Simulation summary

Crystal & Symmetry & Theory & Remark & Energy of mixing from Zr2Ni2Ag and Zr2Ni2Li in the P4/mbm structure [meV/atom] \\
\hline
AgLiNi$_4$Zr$_4$ & P4/m, no. 83 & r2SCAN+rVV10 & doubtful: it includes the strain energy of another functional's geometry & -4.488 \\